Calculated properties

rev-vdW-DF2 predicts that CH2C(O)O adsorbed on Ru(10-15) has a shortest interfacial C–Ru bond, adsorbate C to surface Ru of 2.20 angstrom, a shortest interfacial O–Ru bond, adsorbate O to surface Ru of 2.01 angstrom, a C–H bond length in the adsorbate of 1.09 angstrom, a C–C bond length in the adsorbate of 1.45 angstrom and a C–O bond length in the adsorbate of 1.32 angstrom.